Calculated properties

PBEsol ΔSCF on r2SCAN geometries gives a H–O defect pair (H_i–O_i) in m-hafnium dioxide (charge -1, atom: Hf with 8 O at 2.05 to 2.30 Å, 2.2 Å from the defect) (remark: such values missed their lab check, which had only other elements; the frozen core may make Hf's shifts 10 to 20% too large) a Hf 4f binding energy shift with respect to the pristine bulk of -0.32 eV.

r2SCAN ΔSCF on HSE06 geometries gives a Hf atom (bonded to 6 O at 2.00 to 2.67 Å and 1 H at 2.15 Å; bonded to the added H; 1.2 Å into the monoclinic HfO2 from the interface) at an O vacancy with added 2 H (charge +2; 0.1 Å into the monoclinic HfO2 from the interface) in a stack of monoclinic HfO2(001) on amorphous SiO2 (remark: atoms' shifts narrowly missed their lab check; one small model of the interface; the frozen core made Hf's shifts 21% too large in test molecules) a ΔBE (Hf 4f, same atom, with defect minus without) of 0.72 eV.

LAK ΔSCF on r2SCAN geometries predicts that a Hf atom (bonded to 7 O at 2.16 to 2.30 Å and 1 C at 2.25 Å; bonded to the added C; 3.1 Å into the monoclinic HfO2(010) from the electrode's outer plane) at C on O's site (2.2 Å into the monoclinic HfO2(010) from the electrode's outer plane) in a stack of monoclinic HfO2(010) between TiN(001) electrodes with 3.7 more O per nm² (remark: atoms' shifts narrowly missed their lab check; one small model of the interface; without the defect, a final state screened by an electron from the metal, up to 1 eV under the poorly screened one; the frozen core made Hf's shifts 21% too large in test molecules) has a ΔBE (Hf 4f, same atom, with defect minus without) of -0.51 eV.